Calculated properties

According to transition-state theory on ωB97M-V//r2SCAN+rVV10, the reaction O-H* + HfCp(NMe2)3 → O-Hf(C5H5)(NMe2)2* + HNMe2 (HfCp(NMe2)3 = (cyclopentadienyl)tris(dimethylamido)hafnium) at a full inhibitor layer of butanoic acid (bound by nPrCOOH + OH* → C4H7O2* + H2O; 3.4 per nm²) on non-crystalline SiO2 with 4.1 surface OH groups per square nanometer (1.45 nm² slab cell, gas phase at 10 Pa) (remark: not checked against measurements; from a constrained structure, not a true saddle; one patch of a glass that a learned potential made; the separated products may be too high; the slab has a lower form; with estimated vibrations) has a log10 of the net rate per site in s⁻¹, ignoring competing reactions (150 °C) of -5.2, a log10 of the net rate per site in s⁻¹, ignoring competing reactions (250 °C) of -5.2 and a log10 of the net rate per site in s⁻¹, ignoring competing reactions (350 °C) of -5.1.
At the r²SCAN level, S impurity at the Σ7 (21-30)[0001] symmetric tilt grain boundary in hexagonal close-packed Ru (substitutional at the most compressed Ru site, one solute per 0.61 nm²) (remark: this method missed its lab check) shows a segregation energy from a substitutional site in bulk Ru (negative if bound) of -2.39 eV.
At the rev-vdW-DF2//r2SCAN+rVV10 level, the reaction PH3(g) → PH2* + H* (dissociative adsorption; PH2 goes to the Si atom and H to the Ge atom) at the two atoms of one dimer (bare Si and bare Ge) on clean (001) surface of silicon with 2×1 periodicity (A = 2.36 nm² per surface cell) (remark: not checked against measurements) shows an adsorption energy before reaction (negative if bound) of -1.19 eV and a reaction energy (from the separated reactants to the product) of -1.65 eV.
According to r2SCAN+rVV10, the Si2Cl6/monoclinic HfO2(-111) adsorption system, bare surface (non-dissociative adsorption, θ = 0.76 nm⁻²) (remark: at best metastable, as a reacted form is lower in r2SCAN+rVV10) has a net Bader charge on the adsorbate of 0.05 e and a vacuum level shift on adsorption of 0.55 eV.
At the rev-vdW-DF2 level, CH3N adsorbed on Mo(110) shows a net Bader charge on the adsorbate of -0.88 e, a work function change on adsorption (one adsorbate per 1.12 nm²) of -0.31 eV and a highest harmonic wavenumber of the adsorbate of 2974 cm-1.
According to r²SCAN, a Zn atom (bonded to 4 O; 3.26 Å from the defect) at an O vacancy (charge 0; the missing O was bonded to 2 In, 1 Ga and 1 Zn; nearest metals Ga at 2.0 Å, Zn at 2.5 Å, In at 2.6 Å, In at 2.9 Å and Zn at 3.3 Å) in amorphous InGaZnO4 of low density (4.75 g/cm³) (remark: such values missed their lab check; a learned potential made the glass) has a quadrupole coupling C_Q of ⁶⁷Zn of 21.7 MHz and a field-gradient asymmetry η of 0.55.
At the r²SCAN level, the 180° polarization domain wall on (10-10) in wurtzite-structure SiC (IDB* zigzag inversion domain boundary, -2% biaxial strain perpendicular to the c axis) (remark: not checked against measurements) shows a wall energy of 510.2 mJ/m², a barrier for the whole wall to move one step of 1105.2 mJ/m² and a change in polarization across the wall of 399.5 μC/cm².
According to HSE06 ΔSCF on r2SCAN geometries, an O atom (neighbours In at 2.12 Å (which has 5 O), In at 2.15 Å (6 O), In at 2.39 Å (6 O), In at 2.40 Å (6 O)) in non-crystalline In-Zn oxide of metal composition In:Zn = 2:1 (pristine, quenched model 2) (remark: not checked against measurements; a learned potential made the glass) has a core-level O 1s binding-energy shift (relative to its element's mean in the defect-free film) of 0.38 eV.
According to a collision-limit estimate on ωB97M(2)//PBE0-D3(BJ), the gas-phase reaction Cu(allyl)2 → Cu(allyl) + allyl (remark: not checked against measurements) has a log10 of an upper bound on the high-pressure rate constant in s⁻¹ (200 °C) of -0.1, a log10 of an upper bound on the high-pressure rate constant in s⁻¹ (300 °C) of 3.2 and a log10 of an upper bound on the high-pressure rate constant in s⁻¹ (400 °C) of 5.5.
According to DFT-LDA, wz-AlN with a cation-site Gd concentration of 8.33% (0 GPa, Al44Gd4N48 quasirandom supercell, single configuration, one polar domain) (remark: not checked against measurements) has a piezoelectric constant e33 of 1.77 C/m², a piezoelectric constant e31 of -0.70 C/m², a piezoelectric constant e15 of -0.39 C/m² and a piezoelectric constant e31,f of a clamped film of -1.36 C/m².
At the r²SCAN level, an O atom (bonded to 3 In and 1 Ga; 3.96 Å from the defect) at interstitial H (charge -1; as H on metal; nearest metals Ga at 1.6 Å, In at 2.1 Å, Ga at 2.9 Å, Ga at 3.3 Å and Ga at 3.7 Å) in a-InGaZnO (In:Ga:Zn = 2:1:1) (remark: such values missed their lab check; a learned potential made the glass; usually not the lowest form at this charge; includes a lasting rearrangement of the glass; the sign means little, as η is near 1) shows a quadrupole coupling C_Q of ¹⁷O of -1.72 MHz and a field-gradient asymmetry η of 0.97.
At the r2SCAN+rVV10 level, the reaction Al-O + NH3 → Al-NH2 + H-O of one molecule with one Al-O bond in amorphous Al2O3 (at one 1.88 Å bond picked for a low transition state, with the attacked Al bonded to 5 O, and the leaving O to 3 Al at angles of 94° and 131° to the bond) (remark: this method missed its lab check on reaction energies; a learned potential made the glass; other bonds change too; the search is unsure in glasses with a metal; the attacked bond doesn't fully break) shows a free energy of reaction (each gas at 1 bar, 25 °C) of 0.71 eV, a free energy of reaction (each gas at 1 bar, 400 °C) of 1.35 eV and a free energy of reaction (each gas at 1 bar, 900 °C) of 2.17 eV.